Simulation summary

HSE06 predicts that orthorhombic ZrNbFe2P2 (space group Pmn2_1) has a mean atomic volume of 13 Å3/atom.

r²SCAN+D3(BJ)-ATM predicts that a (0001)-oriented surface of hexagonal Ag3CuIn3 (space group P6_3/mmc) (slab thickness = 11.2 Å) has a calculated band-gap energy of 0.0 eV.

AM05 gives cubic LiNbFeSn (space group F-43m) a calculated max. energy gap near E_F of 0.640 eV and a calculated occupied-unoccupied gap of 0.640 eV.

PBEsol gives the (010) surface of RbSb (space group P21/c) (14.3 Å film) an E_surf of 0.3 J/m².

SevenNet-l3i5 (machine-learned potential) gives a (100)-oriented surface of tetragonal YFeB (space group P4/nmm) (slab thickness = 7.0 Å) an E_surf of 1.5 J/m².

vdW-DF predicts that a (100)-oriented surface of tetragonal AgAl (space group P4/mmm) (slab thickness = 7.1 Å) (remark: doubtful) has a DOS near E_F (about ±0.2 eV) of 0.387 states/eV per atom.

r²SCAN+rVV10 predicts that La2ZnCrO6 (space group R-3) has a highest spin moment of any atom of 1.819 μB.

HISS gives a (11-20)-oriented surface of hexagonal KCuTe (space group P-6m2) (slab thickness = 19.7 Å) (remark: doubtful: it includes the strain energy of another functional's geometry) an E_surf of 0.4 J/m².

r²SCAN gives a slab model of the (100) surface of Co2Ge (~7 Å thick) (remark: doubtful: this method may have relaxed the cell to another structure than the given one) an E_vac − E_F of 4.6 eV.

HSE06 predicts that a (010)-oriented surface of monoclinic FeCo6Ga3 (space group P2_1/m) (slab thickness = 4.0 Å) (remark: doubtful: it includes the strain energy of another functional's geometry) has an E_surf of 1.4 J/m².

r²SCAN+SOC gives a neutral La-on-Cu antisite defect (4-fold site) in tetragonal La2AgCu3Al4 (space group P-4m2) (supercell of 30 atoms) a DOS near E_F (about ±0.4 eV) of 0.493 states/eV per atom.

PBEsol predicts that orthorhombic La3PAs2 (space group Immm) has a formation energy of -1.5 eV/atom.

r²SCAN predicts that a neutral Pt-on-Sb antisite defect in cubic LiMgPtSb (space group F-43m) (supercell of 32 atoms) has an average outward displacement of the defect's nearest neighbors of -0.024 angstrom and a largest host-atom relaxation distance of 0.167 angstrom.

LDA predicts that Sc2SbBi (space group Pbcm) has a DOS near E_F (about ±0.4 eV) of 0.295 states/eV per atom.

TM gives a Ga substitutional on Sn (site 1 of 5) in triclinic Sn5Ge2Si5 (space group P1) (1 out of 10) a calculated occupied-unoccupied gap of 0.000 eV.

r²SCAN predicts that an In substitutional on Ga (site 3 of 7) in monoclinic Ga7P5Sb2 (space group Cm) (1 out of 21) has a substitution energy E_sub of 0.1 eV.

MACE-MPA-0 (machine-learned potential) predicts that a Li substitutional on Zn (4-fold site) in orthorhombic Sr2Zn3InAl4 (space group C222) (1 out of 9) has a substitution energy E_sub of -0.1 eV.

r²SCAN+SOC gives a Br substitutional on C in 211 MAX phase V2AlC (1 out of 8) a substitution energy E_sub of 5.9 eV.

HSE06 gives the (100) surface of LaIrPdGa2 (space group P4/nmm) (6.4 Å film) an E_vac − E_F of 3.8 eV.

PBEsol predicts that a Si substitutional on Sb (site 2 of 3) in monoclinic Y6Sb5Se (space group C2/m) (1 out of 15) has a substitution energy E_sub of 1.0 eV.

PBEsol predicts that orthorhombic Rb4Zn2PbSn (space group Amm2) has a mean atomic volume of 38 Å3/atom.

r²SCAN gives a neutral Fe-on-Mn antisite in MnFeCo2Ni4 (space group P4mm) (32-atom cell) a DOS near E_F (about ±0.4 eV) of 0.696 states/eV per atom, an electron spin polarization in an energy window around E_F of -56.31 %, a M_tot per cell of 49.91 μB and a highest spin moment of any atom of 3.577 μB.

BLYP gives a neutral missing Co atom in rhombohedral AuCoO2 (space group R-3m) (supercell of 28 atoms) a calculated occupied-unoccupied gap of 0.000 eV.

HSE06 gives an I substitutional on Br in monoclinic Tl2ZrCl4Br2 (space group C2/m) (1 out of 8) a calculated max. energy gap near E_F of 3.836 eV and a calculated occupied-unoccupied gap of 3.836 eV.